DFT results

Formula, Symmetry, Method, Result, measured
Co2MnSn, Fm-3m, r²SCAN, mean linear thermal expansion (1000 K) 13.3 ppm/K; mean linear thermal expansion (1300 K) 13.8 ppm/K, -
CoGa3, P4_2/mnm, r²SCAN, mean linear thermal expansion (1000 K) 11.0 ppm/K; mean linear thermal expansion (1300 K) 11.2 ppm/K, -
MoGe2, Pnma, r²SCAN, mean linear thermal expansion (100 K) 4.4 ppm/K; mean linear thermal expansion (200 K) 7.0 ppm/K; mean linear thermal expansion (300 K) 7.8 ppm/K; mean linear thermal expansion (400 K) 8.1 ppm/K; mean linear thermal expansion (500 K) 8.2 ppm/K; mean linear thermal expansion (700 K) 8.4 ppm/K, -
hexagonal Pd2Ge, P-62m, r²SCAN, mean linear thermal expansion (100 K) 11.1 ppm/K; mean linear thermal expansion (200 K) 13.7 ppm/K; mean linear thermal expansion (300 K) 14.3 ppm/K; mean linear thermal expansion (400 K) 14.6 ppm/K; mean linear thermal expansion (500 K) 14.7 ppm/K; mean linear thermal expansion (700 K) 14.8 ppm/K, -
Cr3Si-type Mo3Si, -, r²SCAN, mean linear thermal expansion (1000 K) 6.5 ppm/K; mean linear thermal expansion (1300 K) 6.6 ppm/K, -
Pd4S, P-421c, r²SCAN, mean linear thermal expansion (100 K) 11.8 ppm/K; mean linear thermal expansion (200 K) 14.9 ppm/K; mean linear thermal expansion (300 K) 15.7 ppm/K; mean linear thermal expansion (400 K) 16.0 ppm/K; mean linear thermal expansion (500 K) 16.2 ppm/K; mean linear thermal expansion (700 K) 16.4 ppm/K, -
chalcopyrite MgSiAs2, I-42d, r²SCAN, mean linear thermal expansion (100 K) 0.9 ppm/K; mean linear thermal expansion (200 K) 3.8 ppm/K; mean linear thermal expansion (300 K) 5.0 ppm/K; mean linear thermal expansion (400 K) 5.5 ppm/K; mean linear thermal expansion (500 K) 5.7 ppm/K; mean linear thermal expansion (700 K) 5.9 ppm/K, -
o-HfO2, Pca2_1, r²SCAN, mean linear thermal expansion (100 K) 3.0 ppm/K; mean linear thermal expansion (200 K) 5.6 ppm/K; mean linear thermal expansion (300 K) 6.9 ppm/K; mean linear thermal expansion (400 K) 7.6 ppm/K; mean linear thermal expansion (500 K) 8.0 ppm/K; mean linear thermal expansion (700 K) 8.3 ppm/K, "HfO2 (monoclinic, P21/c): linear thermal expansion coefficient 5.85 10⁻⁶/K (298 to 1273 K)"